Computed values

r2SCAN shifted to the HSE06 gap gives NaBaBS3 in C2/m a long-wavelength index of refraction of 2.08, a clamped-ion dielectric permittivity ε(∞) of 4.31, a RI at 589 nm of 2.15, an optical anisotropy Δn in the long-wavelength limit of 0.230, a Δn at 589 nm of 0.271 and a reciprocal dispersive power of 19.
r2SCAN+U shifted to the HSE06 gap gives MnPO4 in C2/c a long-wavelength index of refraction of 1.91, a clamped-ion dielectric permittivity ε(∞) of 3.64, a RI at 589 nm of 1.99, an optical anisotropy Δn in the long-wavelength limit of 0.223, a Δn at 589 nm of 0.250 and a direct absorption edge (α = 1 μm⁻¹) of 2.76 eV. Measurements on MnPO4 (purpurite, Pnma) find a refractive index of 1.85 (single crystal, at 589 nm, least principal value) and a size of the birefringence of 0.07 (at 589 nm).
r2SCAN shifted to the HSE06 gap gives Ca2(O2)F5 in Cmmm a long-wavelength index of refraction of 1.83, a clamped-ion dielectric permittivity ε(∞) of 3.35, a RI at 589 nm of 2.38, an optical anisotropy Δn in the long-wavelength limit of 0.684, a Δn at 589 nm of 1.395 and a direct absorption edge (α = 1 μm⁻¹) of 1.32 eV.
r2SCAN+rVV10 shifted to the HSE06 gap gives ordered Cd0.5Zn0.5Se in I-42d a long-wavelength index of refraction of 2.49, a clamped-ion dielectric permittivity ε(∞) of 6.18, a RI at 589 nm of 2.76, an optical anisotropy Δn in the long-wavelength limit of 0.018, a Δn at 589 nm of 0.029 and a direct absorption edge (α = 1 μm⁻¹) of 1.94 eV.
r2SCAN shifted to the HSE06 gap gives Ag2CdSiSe2S2 in C2 a long-wavelength index of refraction of 2.48, a clamped-ion dielectric permittivity ε(∞) of 6.15, a RI at 589 nm of 2.70, an optical anisotropy Δn in the long-wavelength limit of 0.057, a Δn at 589 nm of 0.085 and a direct absorption edge (α = 1 μm⁻¹) of 1.91 eV.
r2SCAN shifted to the HSE06 gap gives Na4Pm3PuS8 in R-3m a long-wavelength index of refraction of 2.18, a clamped-ion dielectric permittivity ε(∞) of 4.76, a RI at 589 nm of 2.29, an optical anisotropy Δn in the long-wavelength limit of 0.150, a Δn at 589 nm of 0.201 and a direct absorption edge (α = 1 μm⁻¹) of 2.61 eV.
r2SCAN+U shifted to the HSE06 gap gives Li2SrUCl8 in Cmmm a long-wavelength index of refraction of 1.69, a clamped-ion dielectric permittivity ε(∞) of 2.86, a RI at 589 nm of 1.72, an optical anisotropy Δn in the long-wavelength limit of 0.061, a Δn at 589 nm of 0.069 and a reciprocal dispersive power of 36.
r2SCAN shifted to the HSE06 gap predicts that CeTh3S8 in I4/mmm has a long-wavelength index of refraction of 2.80, a clamped-ion dielectric permittivity ε(∞) of 7.82, a RI at 589 nm of 3.66, an optical anisotropy Δn in the long-wavelength limit of 0.008, a Δn at 589 nm of 0.053 and a direct absorption edge (α = 1 μm⁻¹) of 1.94 eV.
r2SCAN+U+rVV10 shifted to the HSE06 gap predicts that KNa2MnCl6 in P1 has a long-wavelength index of refraction of 1.74, a clamped-ion dielectric permittivity ε(∞) of 3.02, a RI at 589 nm of 1.81, an optical anisotropy Δn in the long-wavelength limit of 0.166, a Δn at 589 nm of 0.282 and a direct absorption edge (α = 1 μm⁻¹) of 1.85 eV.
r2SCAN+U+rVV10 shifted to the HSE06 gap gives KNiIrBr6 in P312 a long-wavelength index of refraction of 1.99, a clamped-ion dielectric permittivity ε(∞) of 3.97, a RI at 589 nm of 2.07, an optical anisotropy Δn in the long-wavelength limit of 0.086, a Δn at 589 nm of 0.113 and a reciprocal dispersive power of 16.
r2SCAN+rVV10 shifted to the HSE06 gap predicts that Cs2H2Te in C2/c has a long-wavelength index of refraction of 1.93, a clamped-ion dielectric permittivity ε(∞) of 3.74, a RI at 589 nm of 2.04, an optical anisotropy Δn in the long-wavelength limit of 0.024, a Δn at 589 nm of 0.032 and a reciprocal dispersive power of 12.
r2SCAN shifted to the HSE06 gap gives Ag6Si2O7 in P2_1 a long-wavelength index of refraction of 2.13, a clamped-ion dielectric permittivity ε(∞) of 4.53, a RI at 589 nm of 2.27, an optical anisotropy Δn in the long-wavelength limit of 0.029, a Δn at 589 nm of 0.069 and a direct absorption edge (α = 1 μm⁻¹) of 2.33 eV.
r2SCAN+rVV10 shifted to the HSE06 gap predicts that C21H14NOP in P21 has a long-wavelength index of refraction of 1.92, a clamped-ion dielectric permittivity ε(∞) of 3.67, a RI at 589 nm of 2.05, an optical anisotropy Δn in the long-wavelength limit of 0.479, a Δn at 589 nm of 0.709 and a direct absorption edge (α = 1 μm⁻¹) of 3.09 eV.
r2SCAN+rVV10 shifted to the HSE06 gap predicts that Na3TlPa2Se6 in C2/m has a long-wavelength index of refraction of 2.39, a clamped-ion dielectric permittivity ε(∞) of 5.71, a RI at 589 nm of 2.61, an optical anisotropy Δn in the long-wavelength limit of 0.226, a Δn at 589 nm of 0.441 and a direct absorption edge (α = 1 μm⁻¹) of 2.03 eV.
r2SCAN+rVV10 shifted to the HSE06 gap predicts that ordered Na0.5Li0.5InI2 in P2/m has a long-wavelength index of refraction of 2.28, a clamped-ion dielectric permittivity ε(∞) of 5.22, a RI at 589 nm of 2.45, an optical anisotropy Δn in the long-wavelength limit of 0.122, a Δn at 589 nm of 0.157 and a direct absorption edge (α = 1 μm⁻¹) of 3.02 eV.
r2SCAN shifted to the HSE06 gap gives RbEr(SO4)2 in P-3 a long-wavelength index of refraction of 1.55, a clamped-ion dielectric permittivity ε(∞) of 2.41, a RI at 589 nm of 1.56, an optical anisotropy Δn in the long-wavelength limit of 0.017, a Δn at 589 nm of 0.017 and a reciprocal dispersive power of 75.